[r2SCAN] La3SbO7 (Cmcm), 121Sb Mössbauer spectrum: isomer shift against InSb (Sb) = 7.73 mm/s, quadrupole coupling (Sb) = -5.83 mm/s, field gradient Vzz (Sb) = 13.3 ×10²¹ V/m², field gradient's asymmetry (Sb) = 0.29
[r2SCAN] Cu₃Pd₄Sb (Pmma), 121Sb Mössbauer parameters: isomer shift against InSb (Sb) = 2.13 mm/s, quadrupole coupling (Sb) = 3.67 mm/s, field gradient Vzz (Sb) = -8.37 ×10²¹ V/m², field gradient's asymmetry (Sb) = 0.70
[r2SCAN] La2CuSbS6 (P21/c), 121Sb Mössbauer spectrum: isomer shift against InSb (Sb) = 0.07 mm/s, quadrupole coupling (Sb) = -2.83 mm/s, field gradient Vzz (Sb) = 6.46 ×10²¹ V/m², field gradient's asymmetry (Sb) = 0.20
[r2SCAN] NiTi₅Sb₂ (I4/mcm), 121Sb Mössbauer parameters: isomer shift against InSb (Sb) = 2.19 mm/s, quadrupole coupling (Sb) = -5.56 mm/s, field gradient Vzz (Sb) = 12.7 ×10²¹ V/m², field gradient's asymmetry (Sb) = 0.82
[r2SCAN] Ni₆Sr₃Sb₄P₂ (Immm), 121Sb Mössbauer parameters: isomer shift against InSb (Sb) = 0.80 mm/s, quadrupole coupling (Sb) = -9.89 mm/s, field gradient Vzz (Sb) = 22.6 ×10²¹ V/m², field gradient's asymmetry (Sb) = 0.02
[r2SCAN] In₂Au₇AgSb₂ (C2/m), 121Sb Mössbauer parameters: isomer shift against InSb (Sb) = -2.30 mm/s, quadrupole coupling (Sb) = -4.72 mm/s, field gradient Vzz (Sb) = 10.8 ×10²¹ V/m², field gradient's asymmetry (Sb) = 0.46
[r2SCAN+rVV10] AlCdCsSb₂ (Cmme), 121Sb Mössbauer parameters: isomer shift against InSb (Sb) = 0.01 mm/s, quadrupole coupling (Sb) = -4.97 mm/s, field gradient Vzz (Sb) = 11.3 ×10²¹ V/m², field gradient's asymmetry (Sb) = 0.09
[r2SCAN] IrAcSbO (P4/nmm), 121Sb Mössbauer parameters: isomer shift against InSb (Sb) = 1.48 mm/s, quadrupole coupling (Sb) = 4.27 mm/s, field gradient Vzz (Sb) = -9.73 ×10²¹ V/m², field gradient's asymmetry (Sb) = 0.00
[r2SCAN+rVV10] SbP₂ (C2/m), 121Sb Mössbauer parameters: isomer shift against InSb (Sb) = -3.11 mm/s, quadrupole coupling (Sb) = 5.52 mm/s, field gradient Vzz (Sb) = -12.6 ×10²¹ V/m², field gradient's asymmetry (Sb) = 0.03
[r2SCAN] MnZn₂SbO₆ (P1), 121Sb Mössbauer parameters: isomer shift against InSb (Sb) = 7.67 mm/s, quadrupole coupling (Sb) = 3.91 mm/s, field gradient Vzz (Sb) = -8.92 ×10²¹ V/m², field gradient's asymmetry (Sb) = 0.11
[r2SCAN] CuYbSb (P6₃/mmc), 121Sb Mössbauer parameters: isomer shift against InSb (Sb) = 2.28 mm/s, quadrupole coupling (Sb) = 3.22 mm/s, field gradient Vzz (Sb) = -7.35 ×10²¹ V/m², field gradient's asymmetry (Sb) = 0.00
[r2SCAN+rVV10] Co₂KSbCl₈ (R3̄), 121Sb Mössbauer parameters: isomer shift against InSb (Sb) = -10.59 mm/s, quadrupole coupling (Sb) = 0.29 mm/s, field gradient Vzz (Sb) = -0.66 ×10²¹ V/m², field gradient's asymmetry (Sb) = 0.00
[r2SCAN] CoSbTe (P2₁3), 121Sb Mössbauer parameters: isomer shift against InSb (Sb) = -0.78 mm/s, quadrupole coupling (Sb) = -13.40 mm/s, field gradient Vzz (Sb) = 30.6 ×10²¹ V/m², field gradient's asymmetry (Sb) = 0.00
[r2SCAN] LaLi₃Sb₂ (P3̄m1), 121Sb Mössbauer parameters: isomer shift against InSb (Sb) = 1.50 mm/s, quadrupole coupling (Sb) = -0.57 mm/s, field gradient Vzz (Sb) = 1.30 ×10²¹ V/m², field gradient's asymmetry (Sb) = 0.00
[r2SCAN] Ni₁₂Mn₃Sb (P4/mmm), 121Sb Mössbauer parameters: isomer shift against InSb (Sb) = 2.96 mm/s, quadrupole coupling (Sb) = -1.72 mm/s, field gradient Vzz (Sb) = 3.93 ×10²¹ V/m², field gradient's asymmetry (Sb) = 0.00
[r2SCAN] Sc₃SbO₇ (C222₁), 121Sb Mössbauer parameters: isomer shift against InSb (Sb) = 8.51 mm/s, quadrupole coupling (Sb) = -5.44 mm/s, field gradient Vzz (Sb) = 12.4 ×10²¹ V/m², field gradient's asymmetry (Sb) = 0.18
[r2SCAN] SnTi₆Sb (Pm3̄), 121Sb Mössbauer parameters: isomer shift against InSb (Sb) = 2.85 mm/s, quadrupole coupling (Sb) = 0.00 mm/s
[r2SCAN] Ba₂RbSbO₅ (Immm), 121Sb Mössbauer parameters: isomer shift against InSb (Sb) = 7.36 mm/s, quadrupole coupling (Sb) = -7.66 mm/s, field gradient Vzz (Sb) = 17.5 ×10²¹ V/m², field gradient's asymmetry (Sb) = 0.29
[r2SCAN+rVV10] YbSrCs₂Sb₂ (P4̄m2), 121Sb Mössbauer parameters: isomer shift against InSb (Sb) = 1.23 mm/s, quadrupole coupling (Sb) = 3.02 mm/s, field gradient Vzz (Sb) = -6.88 ×10²¹ V/m², field gradient's asymmetry (Sb) = 0.12
[r2SCAN] LaSbO₄ (P2₁/c), 121Sb Mössbauer parameters: isomer shift against InSb (Sb) = 8.09 mm/s, quadrupole coupling (Sb) = -3.19 mm/s, field gradient Vzz (Sb) = 7.28 ×10²¹ V/m², field gradient's asymmetry (Sb) = 0.06
[r2SCAN] Pt₂Pd₃Sb (Cmmm), 121Sb Mössbauer parameters: isomer shift against InSb (Sb) = 1.47 mm/s, quadrupole coupling (Sb) = -1.82 mm/s, field gradient Vzz (Sb) = 4.16 ×10²¹ V/m², field gradient's asymmetry (Sb) = 0.51
[r2SCAN] Gd₃SbO₃ (C2/m), 121Sb Mössbauer parameters: isomer shift against InSb (Sb) = 1.37 mm/s, quadrupole coupling (Sb) = -1.41 mm/s, field gradient Vzz (Sb) = 3.22 ×10²¹ V/m², field gradient's asymmetry (Sb) = 0.80
[r2SCAN] Pd3SbAs (C2/m), 121Sb Mössbauer spectrum: isomer shift against InSb (Sb) = -1.12 mm/s, quadrupole coupling (Sb) = 3.16 mm/s, field gradient Vzz (Sb) = -7.21 ×10²¹ V/m², field gradient's asymmetry (Sb) = 0.64
[r2SCAN] half-Heusler PtMnSb, 121Sb Mössbauer parameters: isomer shift against InSb (Sb) = 1.40 mm/s, quadrupole coupling (Sb) = 0.00 mm/s